Calculated properties

Within r²SCAN+rVV10 with HSE06 band edges, the hexagonal CdSe (10-10)/tetragonal HgI2 (001) heterointerface is found to have a valence band offset ΔEv (positive if lower in HgI2) of 0.160 eV and a conduction band offset ΔEc (positive if lower in HgI2) of -0.152 eV.